{"compound": "single-layer In2Se3 (α-In2Se3 prototype)", "system": "in a form with sixfold metals and the middle anion centred (AbCaB), on the polar form's lattice", "method": "DFT-r2SCAN", "remark": "not checked against measurements", "energy relative to the polar phase [meV per 5-atom cell]": 152.19}